First-principles data

Measurements on InN (Fm-3m) find a bulk modulus of 170 GPa (rocksalt). WC gives rock-salt InN an incompressibility of 174 GPa.

PBE predicts that CuInW2O8 [No. 3] (remark: doubtful) has a directionally averaged hole effective mass (harmonic mean) of 2.843 mₑ.

SevenNet-l3i5 (machine-learned potential) predicts that AgInTe2 [No. 115] (sheared by +1.2% between the [001] and [110] axes) has a strain energy per atom of 0.225 meV/atom and a shear component of the stress tensor of 0.171 GPa.

MACE-MPA-0 (machine-learned potential) gives TaMoN2 [No. 25] an enthalpy of formation of -0.69 eV/atom.